Computed values

Task: estimate the PET-OMAD-S+D3(BJ) (machine-learned potential) result for a substitutional Cu impurity at the Ag site (CuAg) in Cs₄Au₃Ag (Pmm2, No. 25) (1/4 substitution).
Answer: energy of substitution 0.52 eV

Q: What does DFT-PBEsol give for a substitutional Ga impurity at the Cu site (GaCu) in Cu₂ZnSnSe₄ (I4̄2m, No. 121) (1/10 substitution) (remark: doubtful)?
A: The energy of substitution is 0.21 eV.

Q: What does r2SCAN-L give for a neutral Au vacancy (VAu) in PdAu₂Ag₅ (Pbam, No. 55) (supercell size: 32 atoms)?
A: The density of states N(E) averaged over approximately E_F ± 0.4 eV is 0.285 states/eV per atom.

Task: estimate the DFT-r2SCAN result for the PbHg₄Se₅(100) surface (Imm2, No. 44) (6.6 Å thick film).
Answer: ionization potential 5.33 eV